Calculated properties

K2GeSi3O9 (P63/m); DFT-r2SCAN; electron density of states mass 0.47 m_e; effective density of conduction states at 300 K 8e+18 per cm³; distance to the next conduction band 1.76 eV; hole mass 2.8 m_e; hole density of states mass 5.8 m_e; effective density of valence states at 300 K 3.5e+20 per cm³
FrRb2I3 (P-3m1); r2SCAN+rVV10; electron density of states mass 0.34 m_e; effective density of conduction states at 300 K 5e+18 per cm³; distance to the next conduction band 1.20 eV; hole mass 2.9 m_e; hole density of states mass 4.4 m_e; effective density of valence states at 300 K 2.3e+20 per cm³
alumotantite (AlTaO4); DFT-r2SCAN; electron density of states mass 2.3 m_e; effective density of conduction states at 300 K 8.7e+19 per cm³; distance to the next conduction band 0.00 eV; hole mass 1.8 m_e; hole density of states mass 3.2 m_e; effective density of valence states at 300 K 1.4e+20 per cm³
BaSi6ON8 (Imm2); DFT-r2SCAN; electron density of states mass 1.9 m_e; effective density of conduction states at 300 K 6.7e+19 per cm³; distance to the next conduction band 0.61 eV; hole mass 2.5 m_e; hole density of states mass 3.0 m_e; effective density of valence states at 300 K 1.3e+20 per cm³
Cs3FeS3 (Cmce); r2SCAN+rVV10; electron density of states mass 12 m_e; effective density of conduction states at 300 K 1.1e+21 per cm³; distance to the next conduction band of its spin 0.00 eV; hole mass 12 m_e; hole density of states mass 8.1 m_e; effective density of valence states at 300 K 5.8e+20 per cm³
V3O2(BO3) (P21212); r2SCAN+U; electron density of states mass 3.0 m_e; effective density of conduction states at 300 K 1.3e+20 per cm³; distance to the next conduction band of its spin 0.00 eV; hole density of states mass 26 m_e; effective density of valence states at 300 K 3.3e+21 per cm³; distance to the next valence band of its spin 0.00 eV
In2S3 (P21/m); DFT-r2SCAN; electron density of states mass 0.22 m_e; effective density of conduction states at 300 K 2.6e+18 per cm³; distance to the next conduction band 0.41 eV; hole mass 1.8 m_e; hole density of states mass 6.5 m_e; effective density of valence states at 300 K 4.2e+20 per cm³
Mg30ZnCrO32 (P4/mmm); r2SCAN+U; electron density of states mass 1.2 m_e; effective density of conduction states at 300 K 3.3e+19 per cm³; distance to the next conduction band of its spin 0.21 eV; distance to the conduction bottom of the other spin 0.16 eV; hole mass 40 m_e; hole density of states mass 7.8 m_e
K2CdTe2 (Ibam); r2SCAN+rVV10; electron density of states mass 0.75 m_e; effective density of conduction states at 300 K 1.6e+19 per cm³; distance to the next conduction band 0.48 eV; hole mass 1.7 m_e; hole density of states mass 2.1 m_e; effective density of valence states at 300 K 7.6e+19 per cm³
BaMnVF7 (C2/c); r2SCAN+U; electron density of states mass 25 m_e; effective density of conduction states at 300 K 3.1e+21 per cm³; distance to the next conduction band of its spin 0.00 eV; distance to the conduction bottom of the other spin 1.26 eV; hole mass 32 m_e; hole density of states mass 11 m_e
CeThS4 (P4/mmm); DFT-r2SCAN; electron density of states mass 11 m_e; effective density of conduction states at 300 K 8.9e+20 per cm³; distance to the next conduction band 0.00 eV; hole mass 0.69 m_e; hole density of states mass 2.2 m_e; effective density of valence states at 300 K 8.1e+19 per cm³
C16H14CuN8 (P21/c); r2SCAN+rVV10; electron density of states mass 17 m_e; effective density of conduction states at 300 K 1.8e+21 per cm³; distance to the next conduction band of its spin 0.00 eV; distance to the conduction bottom of the other spin 0.76 eV; hole density of states mass 13 m_e; effective density of valence states at 300 K 1.2e+21 per cm³
Ba(O2)3 (C2/c); DFT-r2SCAN; electron density of states mass 6.7 m_e; effective density of conduction states at 300 K 4.4e+20 per cm³; distance to the next conduction band of its spin 0.00 eV; distance to the conduction bottom of the other spin 4.21 eV; hole mass 2.4 m_e; hole density of states mass 1.3 m_e
PdSe4S2Br2 (P-1); r2SCAN+rVV10; electron density of states mass 2.8 m_e; effective density of conduction states at 300 K 1.2e+20 per cm³; distance to the next conduction band 0.97 eV; hole mass 2.3 m_e; hole density of states mass 2.9 m_e; effective density of valence states at 300 K 1.2e+20 per cm³
IrSbP (P21/c); DFT-r2SCAN; electron density of states mass 2.4 m_e; effective density of conduction states at 300 K 9.4e+19 per cm³; distance to the next conduction band 0.00 eV; hole mass 0.40 m_e; hole density of states mass 1.7 m_e; effective density of valence states at 300 K 5.4e+19 per cm³
LiZrIrSn (F-43m); DFT-r2SCAN; electron density of states mass 3.4 m_e; effective density of conduction states at 300 K 1.6e+20 per cm³; distance to the next conduction band 0.00 eV; hole mass 0.76 m_e; hole density of states mass 3.2 m_e; effective density of valence states at 300 K 1.4e+20 per cm³
Cu3NbTe3S (R3m); r2SCAN+rVV10; electron density of states mass 2.3 m_e; effective density of conduction states at 300 K 9e+19 per cm³; distance to the next conduction band 0.38 eV; hole mass 0.43 m_e; hole density of states mass 0.43 m_e; effective density of valence states at 300 K 7e+18 per cm³
CaNpO2Br (P21/m); DFT-r2SCAN; electron density of states mass 0.50 m_e; effective density of conduction states at 300 K 8.8e+18 per cm³; distance to the next conduction band of its spin 0.70 eV; hole mass 48 m_e; hole density of states mass 17 m_e; effective density of valence states at 300 K 1.8e+21 per cm³
RhSbF6 (Fm-3m); DFT-r2SCAN; electron density of states mass 7.8 m_e; effective density of conduction states at 300 K 5.5e+20 per cm³; distance to the next conduction band 0.00 eV; hole mass 8.0 m_e; hole density of states mass 25 m_e; effective density of valence states at 300 K 3.2e+21 per cm³
Tl2ThTe3 (C2/m); r2SCAN+rVV10; electron density of states mass 4.4 m_e; effective density of conduction states at 300 K 2.3e+20 per cm³; distance to the next conduction band 0.00 eV; hole mass 0.39 m_e; hole density of states mass 0.38 m_e; effective density of valence states at 300 K 5.8e+18 per cm³
RbMoO2F3 (Imma); DFT-r2SCAN; electron density of states mass 6.4 m_e; effective density of conduction states at 300 K 4.1e+20 per cm³; distance to the next conduction band 0.05 eV; hole mass 4.9 m_e; hole density of states mass 10 m_e; effective density of valence states at 300 K 8e+20 per cm³
Mg(SCN)2·4H2O (P21/c); r2SCAN+rVV10; electron density of states mass 0.82 m_e; effective density of conduction states at 300 K 1.9e+19 per cm³; distance to the next conduction band 0.36 eV; hole mass 4.1 m_e; hole density of states mass 4.9 m_e; effective density of valence states at 300 K 2.7e+20 per cm³
C17H12N2O (P-1); r2SCAN+rVV10; electron density of states mass 5.7 m_e; effective density of conduction states at 300 K 3.4e+20 per cm³; distance to the next conduction band 0.41 eV; hole mass 15 m_e; hole density of states mass 8.2 m_e; effective density of valence states at 300 K 5.9e+20 per cm³
ordered Rb2AuBr0.5Cl0.5 (P2/m); r2SCAN+rVV10; electron density of states mass 0.44 m_e; effective density of conduction states at 300 K 7.2e+18 per cm³; distance to the next conduction band 0.11 eV; hole mass 3.9 m_e; hole density of states mass 9.9 m_e; effective density of valence states at 300 K 7.9e+20 per cm³
Ba2(H2PO3)2(C2O4) (C2/c); r2SCAN+rVV10; electron density of states mass 4.0 m_e; effective density of conduction states at 300 K 2e+20 per cm³; distance to the next conduction band 0.05 eV; hole mass 7.0 m_e; hole density of states mass 9.8 m_e; effective density of valence states at 300 K 7.7e+20 per cm³
Rb2UBrCl6 (P1); r2SCAN+U; electron density of states mass 9.5 m_e; effective density of conduction states at 300 K 7.4e+20 per cm³; distance to the next conduction band of its spin 0.00 eV; distance to the conduction bottom of the other spin 0.49 eV; hole density of states mass 17 m_e; effective density of valence states at 300 K 1.8e+21 per cm³
LuBiV2O8 (I-4m2); DFT-r2SCAN; electron density of states mass 1.7 m_e; effective density of conduction states at 300 K 5.4e+19 per cm³; distance to the next conduction band 0.47 eV; hole mass 1.4 m_e; hole density of states mass 2.2 m_e; effective density of valence states at 300 K 8.2e+19 per cm³
KHgAlF6 (P-31c); DFT-r2SCAN; electron density of states mass 0.86 m_e; effective density of conduction states at 300 K 2e+19 per cm³; distance to the next conduction band 0.32 eV; hole mass 14 m_e; hole density of states mass 21 m_e; effective density of valence states at 300 K 2.4e+21 per cm³
Ba2UZrO6 (C2/m); r2SCAN+U; electron density of states mass 4.6 m_e; effective density of conduction states at 300 K 2.5e+20 per cm³; distance to the next conduction band of its spin 0.00 eV; hole mass 8.0 m_e; hole density of states mass 6.8 m_e; effective density of valence states at 300 K 4.4e+20 per cm³
Ca3Y2UAs6 (C2/m); r2SCAN+rVV10; electron density of states mass 13 m_e; effective density of conduction states at 300 K 1.1e+21 per cm³; distance to the next conduction band 0.14 eV; hole mass 1.5 m_e; hole density of states mass 4.3 m_e; effective density of valence states at 300 K 2.2e+20 per cm³
K2S (P63/mmc); r2SCAN+rVV10; electron density of states mass 0.33 m_e; effective density of conduction states at 300 K 4.8e+18 per cm³; distance to the next conduction band 1.65 eV; hole mass 0.90 m_e; hole density of states mass 1.0 m_e; effective density of valence states at 300 K 2.6e+19 per cm³
PON (P32); DFT-r2SCAN; electron density of states mass 5.9 m_e; effective density of conduction states at 300 K 3.6e+20 per cm³; distance to the next conduction band 0.08 eV; hole mass 3.2 m_e; hole density of states mass 8.0 m_e; effective density of valence states at 300 K 5.6e+20 per cm³